First-principles data

According to r2SCAN ΔSCF on r2SCAN+rVV10 geometries, a surface Ru atom (bonded to 6 Al and 4 Ru, and to C and Al of the adsorbate; 0.2 Å above the adsorbate-free surface's top heavy atom) beside reacted AlHMe2 (split into C2H6Al (on Ru) and H (on Ru)) on clean RuAl(110) slab (at a coverage of 1.00/nm²) (remark: its lab check passed, but had no case like this; its calibration, in a metal, may not carry over; other products may be lower) has a Ru 3d5/2 binding energy (referenced to the Fermi level, calibrated to one measured line) of 278.95 eV. According to r2SCAN ΔSCF on r2SCAN+rVV10 geometries, a surface Ru atom (bonded to 9 Ru, and to F of the adsorbate; level with the adsorbate-free surface's top heavy atom) beside intact adsorbed CF2 on bare Ru(0001) (coverage 0.99 per nm²) (remark: its lab check passed, but had no case like this) has a Ru 3d5/2 binding energy (referenced to the Fermi level, calibrated to one measured line) of 279.68 eV, a XPS chemical shift of Ru 3d5/2 from the substrate component of -0.31 eV, an initial-state component of the Ru 3d5/2 binding energy shift with respect to the substrate line of -0.23 eV and a final-state relaxation term in BE(Ru 3d5/2) − BE(substrate Ru 3d5/2) of -0.08 eV.